Calculated properties

With Boltzmann equation in r²SCAN+U, we obtain for Cu3SiO5 (space group C2/m) (temperature: 300) a mean phonon Γ/ω at room temperature (r2SCAN+U BTE) of 3.02 % and a wave-like tunneling fraction of the lattice thermal conductivity at room temperature from the Boltzmann transport equation with r2SCAN+U of 11.12 %. Calculations on monoclinic yttrium manganese iron oxide (Y₂MnFeO₆) (space group P2₁/c, No. 14) (temperature: 300, grain: 50) with Boltzmann equation in r²SCAN+U yield a mean phonon Γ/ω at room temperature (r2SCAN+U BTE) of 2.21 % and a wave-like tunneling fraction of the lattice thermal conductivity at room temperature from the Boltzmann transport equation with r2SCAN+U of 9.98 %. With Boltzmann equation in r²SCAN+U, we obtain for HfVO4 (space group P2/c) (temperature: 300, grain: 50) a mean phonon Γ/ω at room temperature (r2SCAN+U BTE) of 1.94 % and a wave-like tunneling fraction of the lattice thermal conductivity at room temperature from the Boltzmann transport equation with r2SCAN+U of 5.25 %. With Boltzmann equation in r²SCAN+U, we obtain for monoclinic magnesium vanadium oxide (Mg₃VO₄) (space group P2/c, No. 13) a mean phonon Γ/ω at room temperature (r2SCAN+U BTE) of 0.70 %.